Calculated properties

At the r2SCAN-D4/SMD//B3LYP-D4 level, aqueous Si-Ge scission with OH⁻ as the etching species (Si(GeH<sub>3</sub>)<sub>2</sub>F-GeH<sub>3</sub> cluster for SiGe) (3 additional explicit H₂O, etchant at 1 mol L⁻¹, associative reaction path) (remark: this method missed its lab check; the change with temperature is unreliable; ωB97M-V's barriers for Ge and SiGe are far above those from measured etch rates) shows a log10 of the reaction rate per bond in 1/s from the Eyring equation at 80 °C with 1 M etchant of 6.8.

At the PBE0-D3(BJ)/SMD//B3LYP-D4 level, the aqueous cleavage of the Si-O bond of Si((CH2)3NH2)(OH)2-OSiH3 (a cluster model of a low-k film or a silane's monolayer) by HF2⁻ (3 further explicit waters, etchant at 1 mol/L, associative path) (remark: this method missed its lab check; the change with temperature is unreliable) shows a log10 of the reaction rate per bond in 1/s from the Eyring equation at 80 °C with 1 M etchant of 4.1.

According to LC-ωPBE-D3(BJ)/SMD//B3LYP-D4, the aqueous cleavage of the Si-O bond of SiH-O at a corner of the cage Si4O6, whose other corners bear H (a cluster model of hydrogen silsesquioxane) by F⁻ (3 additional explicit H₂O, etchant at 1 mol L⁻¹, associative reaction path) (remark: this method missed its lab check; the change with temperature is unreliable; rough, as its top isn't a saddle) has a log10 of the reaction rate per bond in 1/s from the Eyring equation at 80 °C with 1 M etchant of 4.6.

According to LC-ωPBE-D3(BJ)/SMD//B3LYP-D4, Ga-P bond breaking by acid hydrolysis (H<sub>3</sub>O⁺, aqueous) in the Ga(OH)<sub>2</sub>(H<sub>2</sub>O)-PH<sub>2</sub> cluster model of GaP (1 M etchant, +3 explicit H2O, hydrolytic cleavage) (remark: this method missed its lab check; the change with temperature is unreliable; the metal has fewer neighbors than in many solids, so may react far more easily than its film; the metal may hold too few waters; ωB97M-V's barriers on metals are below measured ones) has a log10 of the reaction rate per bond in 1/s from the Eyring equation at 80 °C with 1 M etchant of 5.0 and a log10 of the reaction rate per bond in 1/s from the Eyring equation at 160 °C with 1 M etchant of 4.5.